DFT results

Within r²SCAN+rVV10//rev-vdW-DF2, MoF2(ads) on O-precovered Mo(110) with an O areal density of 6.2 × 10^14 cm⁻² (periodic surface cell of 1.12 square nanometres) (remark: the same calculation in rev-vdW-DF2 missed its lab check on clean surfaces; the layer rearranges into a higher form than its reference, and a lower one may exist) is found to have a formation energy (against Mo(s), HF(g) and H2(g)) of -1.11 eV and a change in adsorption energy from the clean surface (positive if weaker) of 1.02 eV.

An O atom (bonded to 3 Al at 1.74 to 1.77 Å; 5.3 Å into the amorphous Al2O3 from the interface) in a stack of Al2O3/InAs(001) stack (In-terminated substrate) was studied in r²SCAN ΔSCF on HSE06 geometries (remark: atoms' shifts narrowly missed their lab check; one small model of the interface), where its core-level O 1s binding-energy shift (relative to the mean line inside the amorphous Al2O3) equals 0.68 eV.

The reaction Ge-H* + Si2H6 → Ge-SiH2(SiH3)* + H2 on Si0.5Ge0.5(100)-(2×1), with one H on each dimer atom (1.22 nm² cell) was studied in optB88-vdW//r²SCAN+rVV10 (remark: not checked against measurements; one random arrangement of the alloy), where its reaction energy (from the separated reactants to the adsorbed products) equals -0.62 eV, its reaction energy (from the separated reactants to the separated products) equals -0.58 eV and its desorption energy of the gaseous product equals 0.04 eV.

S on O's site next to interstitial F in α-quartz SiO2 in P3221 (charge 0, C1 symmetry) was studied in DFT (r2SCAN), where its bond length F-Si (at the defect) equals 1.599 Å and its net spin moment equals 1 μB.

An O atom (bonded to 1 Ga and 2 Zn; to 1 In, 1 Ga and 2 Zn without the defect; 3.43 Å from the defect) at an O vacancy (charge +2; the missing O was bonded to 1 In, 1 Ga and 1 Zn; nearest metals Zn at 2.3 Å, Zn at 2.8 Å, Ga at 3.0 Å, Ga at 3.0 Å and In at 3.2 Å) in amorphous InGaZnO4 quenched at 3 K/ps was studied in LAK on r²SCAN geometries (remark: such values missed their lab check; a learned potential made the glass), where its quadrupole coupling C_Q of ¹⁷O equals 4.37 MHz.

the reaction Ga(O2CH)3(g) → Ga(O2CH)2(g) + O2CH(g) was studied in B2GP-PLYP-D3(BJ)//ωB97X-D3(BJ) (remark: not checked against measurements), where its bond dissociation energy at 0 K equals 4.79 eV.

the gas-phase reaction BiH2(OtBu) → BiH2(OH) + Me2C=CH2 was studied in transition-state theory on ωB97M-V//PBE0-D3(BJ) (remark: not checked against measurements), where its log10 of the high-pressure rate constant in s⁻¹ (200 °C) equals -12.9, its log10 of the high-pressure rate constant in s⁻¹ (300 °C) equals -8.3 and its log10 of the high-pressure rate constant in s⁻¹ (400 °C) equals -5.0.

Within rev-vdW-DF2//r²SCAN+rVV10, the reaction [C4H9S]* + HfCp2Cl2 → Cl* + [C4H9S]Hf(C5H5)2Cl (HfCp2Cl2 = dichlorobis(cyclopentadienyl)hafnium) at a full inhibitor layer of butanethiol (bound by BuSH + OH* → C4H9S* + H2O; 3.3 per nm²), less one molecule per cell, on amorphous HfO2 surface with an OH density of 6.7 nm⁻² (1.19 nm² periodic slab model) (remark: not checked against measurements; one patch of a glass that a learned potential made) is found to have a reaction energy (from the separated reactants to the separated products) of 0.49 eV.